formula	symmetry	theory	remark	formation energy [eV per atom]
tetragonal NbPt6Ga	P4/mmm, no. 123	DFT-LDA	-	-0.6
tetragonal Mn3Co4Pt	P-4m2, no. 115	rev-vdW-DF2	doubtful: it includes the strain energy of another functional's geometry	0.0